With r²SCAN, we obtain for a neutral Y vacancy in Al4FeGe2Y2 (I4/mmm, #139) (36-atom host supercell) a mean outward shift of the defect site's first shell of neighbours of -0.054 Å and a largest shift of a host atom of 0.112 Å. Calculations on a neutral Nb-on-Zr antisite in Zr2NbPt9 (P4/mmm) (24-atom cell, from the pure elements) with PBEsol yield a formation energy of 2.1 eV.